Computed values

- hexagonal CaNi$_4$B (0001) in P6/mmm, hexagonal, without spin polarization: GGA-PBEsol surface energy 1.97 J/m²
- Heusler ScCu$_2$Al (331): r²SCAN surface energy 1.66 J/m²
- Na3LaAs2 in P-3m1, (0001) surface: r²SCAN (remark: may be polar) surface energy 0.58 J/m²
- anti-Ruddlesden–Popper Ca$_4$As$_2$O (103) in I4/mmm, tetragonal: r²SCAN surface energy 0.93 J/m²
- tetragonal VRe$_2$ (101) in I4/mmm, tetragonal: r²SCAN surface energy 3.71 J/m²
- monoclinic Li$_4$Ti$_5$O$_{12}$ (20$\bar{1}$) in C2/c, monoclinic: r²SCAN surface energy 1.01 J/m²
- monoclinic Ge$_2$MoO$_6$ (11$\bar{1}$) in C2/m, monoclinic: r2SCAN+rVV10 surface energy 1.41 J/m²
- LuAgS2 in R-3m, (01-12) surface: r²SCAN (remark: perhaps lowered by a distortion) surface energy 0.44 J/m²
- orthorhombic NiPbBi$_2$ (101) in Pnma, orthorhombic, without spin polarization: r²SCAN surface energy 0.17 J/m²
- orthorhombic IrOs$_2$O$_6$ (100) in Pbcn, orthorhombic: r²SCAN surface energy 1.74 J/m²
- BeGa2Se4 in I-42m, (001) surface: r2SCAN+rVV10 surface energy 0.67 J/m²
- ZrPt5Si in P4/mmm, (001) surface: r²SCAN surface energy 1.81 J/m²